PET-OMat-S (machine-learned potential) predicts that V₂WO₈ in #1 (Cm configuration, 50% heteroatomic pairs) has a total energy minus that of the Cm configuration in which 20% of pairs are unlike of 38.05 meV/atom.